Simulation summary

Compound & Symmetry & Case & Functional & Remark & Result \\
\hline
anatase TiO2 & I41/amd & Al on Ti's site, charge 0, spin 1/2, about Cs symmetry, nucleus: Ti with 6 O at 1.88 to 2.28 Å, 2.28 Å from the atom with the most spin & HSE06 hybrid DFT & a lower, rearranged state exists & net p-electron spin within the atom's projector augmented-wave sphere -0.002 electrons; integrated d spin density inside the atomic PAW sphere -0.008 electrons \\
gaseous Ta(NMe2)⁺ & - & quartet, cation of: (dimethylamido)tantalum & B2GP-PLYP-D3(BJ)//ωB97X-D3(BJ) & the doublet is spin-contaminated, so the true gap may differ much; a ground state's spin is unsure & ΔEel(quartet → doublet) 0.10 eV \\
Si(100)-(2×1), with one H on each dimer atom & - & etch step (*Si)2(*SiH)GeF + HF(g) → (*Si)2GeF2 + *SiH2 (HF breaking the Ge-Si dimer bond; Ge in place of the reacting Si atom), 1.18 nm² cell & RPBE//r²SCAN+rVV10 & not checked against measurements & binding energy of the reactant on the surface before reaction (negative if bound) -0.17 eV; energy change from the separated reactants to the product -0.18 eV \\
reaction Ni(Cp)* + H* → Ni* + CpH* on Ni(111) & - & - & RPBE//rev-vdW-DF2 & this method puts whole depositions too far uphill & reaction energy with each species adsorbed separately 1.31 eV \\
monolayer In2Se3 with the α-In2Se3-type structure & - & at -1% biaxial strain, in a form with sixfold metals and the middle anion centred (AbCaB), on the polar form's lattice & DFT (PBEsol) & not checked against measurements & total energy referenced to the polar state 33.99 meV per 5-atom cell \\
α-cristobalite SiO2(101) surface with 4.9 single silanols/nm² & - & etch step (*O)3ZrF + HF(g) → (*O)2ZrF2···*OH (HF adding across the Zr-O back bond; Zr in place of the reacting Si atom), in-plane cell area of 1.63 nm² & HSE06-D3(BJ)//r²SCAN+rVV10 & not checked against measurements; a lower adsorbed state, with the proton already passed, may exist & initial-state adsorption energy Ead (negative for binding) -0.75 eV \\
amorphous In-Ga-Zn-O (In:Ga:Zn = 4:2:3) & - & O atom (bonded to 2 In and 2 Zn; 2.80 Å from the defect) at an O vacancy (charge +2; the missing O was bonded to 2 In, 1 Ga and 1 Zn; nearest metals Ga at 2.0 Å, In at 2.1 Å, In at 2.5 Å, Zn at 2.6 Å and Zn at 3.2 Å) & r2SCAN meta-GGA & such values missed their lab check; a learned potential made the glass & C_Q (e²qQ/h) of ¹⁷O 3.23 MHz; asymmetry parameter η of the electric field gradient tensor 0.52 \\
gas-phase ion-pair formation e⁻ + CH3CF=CH2 → CH2=CF⁻ + CH3⁺ + e⁻ & - & parent molecule: 2-fluoropropene & r²SCAN-D4//ωB97X-D3(BJ) & not checked against measurements & thermodynamic threshold energy at 0 K 13.07 eV \\